LDA (VWN) run on NaLuRuH6 [F-43m] (remark: doubtful) finished: direction-averaged hole mass mh (harmonic mean) = 8.405 m_e